Calculated properties

Calculations on Li1 O6 Pb2 Sc1 (space group P-31m) with r2SCAN yield a formation energy of -1.80 eV/atom.
Calculations on Ca1 Cd3 Se2 Te2 (space group P3m1) with WC yield a formation energy of -0.66 eV/atom.